Simulation summary

the orthorhombic CGeSi₂ (100) surface [Fmm2, #42] (7.0 Å slab) was studied in TM (remark: doubtful: it includes the strain energy of another functional's geometry), where its E_surf equals 1.18 J m-2.
Within HSEsol+SOC, the monoclinic AgF₆V (100) surface [C2/m, #12] (3.9 Å slab) (remark: doubtful: it includes the strain energy of another functional's geometry) is found to have an E_surf of 0.08 J m-2.